Within HSE06 hybrid DFT, bcc tungsten (remark: doubtful) is found to have a density of states within about 0.4 eV of the Fermi level of 0.411 states/eV per atom.
The neutral point defect Vac_Ti in zinc titanium nitride (ZnTiN2) (I-42d, tetragonal) (40-site supercell, all Δμ = 0 relative to the elemental phases) was studied in GGA-PBEsol, where its defect formation energy equals 11.6 eV.
The (100) surface of Cu8Si (I4/mmm) (15.0 Å film) was studied in HSE12, where its calculated band gap equals 0.0 eV.
Within r2SCAN meta-GGA, Ni substituting for Rh (next to 1 As, 2 Rh and 5 Sn) in Rh4Sn3As (Pm) (1 in 16) is found to have a substitution energy of 0.5 eV.
Within GW (G0W0 from r2SCAN), the neutral point defect Va_Sr (site 2 of 2) in Sr3VN3 (Cmcm, orthorhombic) (28-atom simulation cell) (remark: doubtful) is found to have a calculated widest gap near the Fermi level of 0.915 eV and a calculated gap between filled and empty levels of 0.915 eV.
The point defect Lu_Nb (next to 5 Au and 9 Nb) in Nb3Au2 (I4/mmm, tetragonal) (1/15 substitution) was studied in HSEsol, where its density of states within about 0.4 eV of the Fermi level equals 0.513 states/eV per atom.
Within rVV10, a sheet of SnPtO4 (C2/m) (2 layers) is found to have an ionization potential of 7.5 eV.
Within SevenNet-0 (machine-learned potential), the point defect As_Si (6-fold site) in TaMoSi (P-62m, hexagonal) (1/9 substitution) is found to have a substitution energy of 0.4 eV.
Within DFT-LDA, the point defect Pb_Ge (next to 1 Al and 3 Ge) in AlGeP (P3m1, trigonal) (1/8 substitution) (remark: doubtful: it includes the strain energy of another functional's geometry) is found to have a substitution energy of 1.2 eV.
Mg3Te2Se (Immm) was studied in r2SCAN meta-GGA, where its volume equals 24 Å³ per atom.
Within optB88-vdW, Ca4La3YIr4Zn4 (C2, monoclinic) (remark: doubtful: it includes the strain energy of another functional's geometry) is found to have an energy of formation of -0.5 eV per atom.
Within rMS-RPBEl, the neutral point defect Vac_Ti (site 2 of 3) in ZrTi3Pt4Si4 (Pm, monoclinic) (24-atom simulation cell) is found to have a density of states within about 0.4 eV of the Fermi level of 0.515 states/eV per atom.
Within r2SCAN+SOC, a neutral Mo-on-V antisite in V3Mo4 (R-3) (28-atom cell) is found to have a density of states within about 0.4 eV of the Fermi level of 0.650 states/eV per atom.
ordered Sr0.5Ca0.5S2 (P4/nbm, tetragonal) was studied in mBEEF, where its calculated band gap equals 2.0 eV.
A (110) slab of Sc5FeZn4 (P4/mmm, tetragonal) (d_slab = 4.6 Å) was studied in PBEsol+DMFT, where its largest lasting moment of a d shell in the paramagnet equals 0.287 μB, its largest instantaneous moment of a d shell equals 1.776 μB and its mass enhancement of the quasiparticles equals 1.044.
Ca3Ag6SnSi5 (Fmm2) was studied in PET-MAD-S 1.6 (machine-learned potential), where its volume equals 20 Å³ per atom.
Within GGA-PBEsol, a (11-20) slab of In4AlP4Sb (Cm, monoclinic) (d_slab = 4.2 Å) is found to have a calculated smallest direct gap of 1.809 eV.
Cu2HgSnSe3S (Cm, monoclinic) was studied in BEEF-vdW (remark: doubtful: it includes the strain energy of another functional's geometry), where its energy of mixing from Cu2HgSnSe4 and Cu2HgSnS4 in the I-42m structure equals 1.877 meV/atom.
The point defect Nb_Ca in cubic calcium fluoride (Nb doping level: 12.5%) was studied in HSE06 hybrid DFT (remark: doubtful: a missing or small moment may come from starting with too little spin, or none), where its net spin moment of the cell equals 1 μB and its largest spin moment on one atom equals 0.789 μB.
Within GGA-PBEsol, HgZn2SSe2 (Imm2, orthorhombic) is found to have a volume of 23 Å³ per atom.
Sr3Pt (P6322) was studied in r2SCAN meta-GGA, where its elastic constant C44 equals 12.62 GPa, its Poisson's ratio (Hill average) equals 0.263, its longitudinal speed of sound in a polycrystal equals 2.882 km/s, its transverse speed of sound in a polycrystal equals 1.635 km/s and its elastic Debye temperature equals 155.1 K.
Within optB88-vdW, the point defect Lu_Ba in Ba3W2O9 (R-3c, rhombohedral) (1/6 substitution) is found to have a net spin moment of the cell of 0.997 μB and a largest spin moment on one atom of 0.322 μB.
Within HSE06 hybrid DFT, Zr2TaRh (P4/mmm, tetragonal) is found to have a density of states within about 0.2 eV of the Fermi level of 0.600 states/eV per atom and a mean Fermi velocity of 4.929 10⁵ m/s.
LiH2N (C2/c, monoclinic) was studied in r2SCAN+D3(BJ), where its hole mass (harmonic mean over directions) equals 1.213 m_e.